As1 Au1 Te1(010) surface [#62], film thickness 9.0 Å / GGA-PBEsol (remark: doubtful: the gap is so narrow that the bands may be crossed or inverted) / calculated band gap: 0.10 eV
B-Nb2O5 [C2/c] / DD-r2SCANH / calculated band gap: 4.34 eV [experimental value: Nb2O5 (U3O8 type): band gap 3.3 eV]
Ag2 Te3(010) surface [#71], film thickness 8.7 Å / HISS / calculated band gap: 0.00 eV
BaV2O6 (barium metavanadate) [#14], (010)-oriented surface, film thickness 5.3 Å / HSE / calculated band gap: 4.21 eV